Calculated properties

We ran r2SCAN meta-GGA on Ge1 P1 Ru4 in P4mm (remark: doubtful: the average over energy may be far from the value at the Fermi level itself, and can even change the other way) and found that its near-Fermi-level density of states (DOS, window half-width ≈ 0.2 eV) is 0.997 states/eV per atom.

We ran DFT (PBE) on N2 Ti1 W1 in R3̄m (6 GPa) and found that its near-Fermi-level density of states (DOS, window half-width ≈ 0.2 eV) is 0.502 states/eV per atom and its average Fermi velocity is 6.235 10⁵ m/s.

We ran r2SCAN meta-GGA on B2NAs in P3m1 (remark: doubtful) and found that its near-Fermi-level density of states (DOS, window half-width ≈ 0.2 eV) is 0.024 states/eV per atom.

We ran AM05 on Fe1 Hf1 O6 Sr2 in Fm3̄m (+1.6% isotropic strain within the (001) plane) and found that its near-Fermi-level density of states (DOS, window half-width ≈ 0.2 eV) is 0.408 states/eV per atom, its spin polarization near the Fermi level is -94.34 % and its largest on-site spin moment is 1.750 μB.

We ran DFT (PBE) on MnCoNi4Al4 in P4mm (+3% biaxial strain in the (001) plane, other dimensions held) and found that its near-Fermi-level density of states (DOS, window half-width ≈ 0.2 eV) is 0.529 states/eV per atom, its spin polarization near the Fermi level is -4.08 %, its largest on-site spin moment is 3.365 μB, its strain energy per atom is 21.56 meV/atom and its mean in-plane stress σ∥ (positive = tensile) is 8.828 GPa.

We ran DFT-LDA on Co1 Fe1 Ni1 in P3m1 (+2% [0001] uniaxial strain) and found that its near-Fermi-level density of states (DOS, window half-width ≈ 0.2 eV) is 1.402 states/eV per atom, its average Fermi velocity is 2.395 10⁵ m/s, its spin polarization near the Fermi level is -38.71 % and its largest on-site spin moment is 2.078 μB.

When α-stannous oxide (-0.8% isotropic strain within the (100) plane) is calculated with PBE+D3(BJ), the near-Fermi-level density of states (DOS, window half-width ≈ 0.2 eV) is 0.040 states/eV per atom, the strain energy per atom is 0.387 meV/atom and the mean in-plane stress σ∥ (positive = tensile) is -0.263 GPa.

We ran DFT-LDA on Si2 Ti1 V1 in Cmmm and found that its near-Fermi-level density of states (DOS, window half-width ≈ 0.2 eV) is 0.655 states/eV per atom and its average Fermi velocity is 3.284 10⁵ m/s.

When ZrNb2TiSi4 in Pmm2 is calculated with DFT (PBE) (remark: doubtful: the k-mesh, or the interpolation on it, may be too coarse), the near-Fermi-level density of states (DOS, window half-width ≈ 0.2 eV) is 0.482 states/eV per atom.

When LaBC in I4mm is calculated with r2SCAN meta-GGA, the near-Fermi-level density of states (DOS, window half-width ≈ 0.2 eV) is 0.412 states/eV per atom and the average Fermi velocity is 2.329 10⁵ m/s.

When Fe1 La2 O6 Sc1 in P4/mmm is calculated with AM05, the near-Fermi-level density of states (DOS, window half-width ≈ 0.2 eV) is 0.392 states/eV per atom and the spin polarization near the Fermi level is -76.13 %.

We ran DFT (PBEsol) on N4 Nb2 Ta1 Zr1 in Pmm2 (-1.2% isotropic strain within the (001) plane) and found that its near-Fermi-level density of states (DOS, window half-width ≈ 0.2 eV) is 0.313 states/eV per atom, its strain energy per atom is 6.508 meV/atom and its mean in-plane stress σ∥ (positive = tensile) is -8.210 GPa.

When Ge1 Sn1 in R3̄m is calculated with r2SCAN+rVV10, the near-Fermi-level density of states (DOS, window half-width ≈ 0.2 eV) is 0.163 states/eV per atom and the average Fermi velocity is 5.158 10⁵ m/s.

When TiVO4 in I-4m2 (-1% uniaxial strain along [001]) is calculated with PBE+U, the near-Fermi-level density of states (DOS, window half-width ≈ 0.2 eV) is 0.598 states/eV per atom, the spin polarization near the Fermi level is 100 % and the largest on-site spin moment is 1.128 μB.

When θ-Al₂Cu (+3% isotropic strain within the (001) plane) is calculated with DFT (PBEsol) (remark: doubtful: the k-mesh, or the interpolation on it, may be too coarse), the near-Fermi-level density of states (DOS, window half-width ≈ 0.2 eV) is 0.323 states/eV per atom.

When B2 Si1 Ta3 in P3̄m1 (+1.6% [0001] uniaxial strain) is calculated with DFT-LDA, the near-Fermi-level density of states (DOS, window half-width ≈ 0.2 eV) is 0.399 states/eV per atom, the strain energy per atom is 1.698 meV/atom and the σ_uniaxial (tensile > 0) is 2.814 GPa.

Experiment gives unstrained MnS (α, Fm-3m) an ordered moment of 5 μB (for Mn, low temperature, neutron diffraction). When alpha-MnS in Fm-3m (+2.4% biaxial strain in the (001) plane) is calculated with DFT (PBE) (remark: not the ground state), the near-Fermi-level density of states (DOS, window half-width ≈ 0.2 eV) is 0.465 states/eV per atom, the average Fermi velocity is 5.076 10⁵ m/s, the spin polarization near the Fermi level is 7.43 %, the largest on-site spin moment is 4.106 μB, the strain energy per atom is 5.808 meV/atom and the mean in-plane stress σ∥ (positive = tensile) is 2.214 GPa.

We ran DFT-LDA on copper(I) gallium oxide (CuGaO₂) in P4mm and found that its near-Fermi-level density of states (DOS, window half-width ≈ 0.2 eV) is 0.345 states/eV per atom, its average Fermi velocity is 5.309 10⁵ m/s, its C11 is 136.0 GPa, its C12 is 129.5 GPa, its C13 is 10.63 GPa and its C33 is 52.07 GPa.

We ran DFT-LDA on Pt2Mo-type VNi₂ in Immm (-2% [010] uniaxial strain) and found that its near-Fermi-level density of states (DOS, window half-width ≈ 0.2 eV) is 0.823 states/eV per atom, its average Fermi velocity is 3.532 10⁵ m/s, its strain energy per atom is 2.156 meV/atom and its σ_uniaxial (tensile > 0) is -2.887 GPa.

We ran WC on Hf1 N3 Ti1 W1 in P3m1 and found that its near-Fermi-level density of states (DOS, window half-width ≈ 0.2 eV) is 0.461 states/eV per atom.

When Ag1 Be4 Zn1 in F4̄3m is calculated with DFT (PBEsol), the near-Fermi-level density of states (DOS, window half-width ≈ 0.2 eV) is 0.149 states/eV per atom.

We ran r2SCAN meta-GGA on C1 N1 Ti1 V1 in P4/mmm (+1% [001] uniaxial strain) and found that its near-Fermi-level density of states (DOS, window half-width ≈ 0.2 eV) is 0.522 states/eV per atom and its average Fermi velocity is 5.034 10⁵ m/s.

We ran DFT (PBE) on Cu2 Ni1 Ru1 in Cm (under biaxial strain of +2% in the (100) plane, other dimensions fixed) and found that its near-Fermi-level density of states (DOS, window half-width ≈ 0.2 eV) is 1.182 states/eV per atom, its average Fermi velocity is 2.057 10⁵ m/s, its spin polarization near the Fermi level is -29.10 %, its largest on-site spin moment is 0.358 μB, its strain energy per atom is 12.63 meV/atom and its mean in-plane stress σ∥ (positive = tensile) is 7.844 GPa.

We ran DFT-LDA on Cr1 Ge2 S3 in Immm (-1.2% [001] uniaxial strain) and found that its near-Fermi-level density of states (DOS, window half-width ≈ 0.2 eV) is 0.259 states/eV per atom, its spin polarization near the Fermi level is 99.85 % and its largest on-site spin moment is 3.933 μB.

We ran DFT (PBEsol) on As1 W1 in I4₁md and found that its near-Fermi-level density of states (DOS, window half-width ≈ 0.2 eV) is 0.639 states/eV per atom and its average Fermi velocity is 4.081 10⁵ m/s.

We ran DFT (PBE) on a free-standing 2D crystal of Mo2 Re1 S5 Se1 (uniaxial strain of +2% parallel to the shortest primitive vector) and found that its near-Fermi-level density of states (DOS, window half-width ≈ 0.2 eV) is 0.442 states/eV per atom, its strain energy per atom is 2.720 meV/atom and its 2D uniaxial stress σ (positive in tension) is 1.416 N/m.

We ran WC on CrFeAs2 in P-3m1 (+1% biaxial strain in the (0001) plane) and found that its near-Fermi-level density of states (DOS, window half-width ≈ 0.2 eV) is 0.678 states/eV per atom, its average Fermi velocity is 3.257 10⁵ m/s, its spin polarization near the Fermi level is 45.92 % and its largest on-site spin moment is 2.490 μB.

We ran PBE+SOC on Cu1 Pt1 in P6̄m2 and found that its near-Fermi-level density of states (DOS, window half-width ≈ 0.2 eV) is 0.438 states/eV per atom and its average Fermi velocity is 6.727 10⁵ m/s.

When rock-salt InSb in Fm-3m (+1.5% biaxial strain in the (001) plane, other dimensions held) is calculated with DFT (PBEsol), the near-Fermi-level density of states (DOS, window half-width ≈ 0.2 eV) is 0.640 states/eV per atom, the average Fermi velocity is 9.936 10⁵ m/s, the strain energy per atom is 5.179 meV/atom and the mean in-plane stress σ∥ (positive = tensile) is 1.889 GPa.

We ran DFT (PBEsol) on As1 Te1 in Fm3̄m (+0.8% [111] uniaxial strain) (remark: doubtful) and found that its near-Fermi-level density of states (DOS, window half-width ≈ 0.2 eV) is 0.537 states/eV per atom and its average Fermi velocity is 14.80 10⁵ m/s.

We ran DFT-LDA on Ag2 Al5 Mn3 in P4/mmm and found that its near-Fermi-level density of states (DOS, window half-width ≈ 0.2 eV) is 0.492 states/eV per atom, its spin polarization near the Fermi level is -30.22 % and its largest on-site spin moment is 2.171 μB.

When TaGe in F-43m is calculated with r2SCAN meta-GGA, the near-Fermi-level density of states (DOS, window half-width ≈ 0.2 eV) is 0.701 states/eV per atom and the average Fermi velocity is 4.249 10⁵ m/s.